First-principles data

Q: What does r²SCAN give for N on O's site in amorphous InGaZnO4 of low density (4.75 g/cm³) (at an O site originally bonded to Ga at 1.86 Å, Zn at 1.96 Å, Zn at 2.00 Å, Zn at 2.07 Å) (remark: a learned potential made the glass; not checked against measurements, and a related check on crystals missed; a single hole may be bound too weakly; one site in one model)?
A: The charge-state transition level (-/0) under the CBM is 0.63 eV and the acceptor ionization energy (-/0) is 0.45 eV.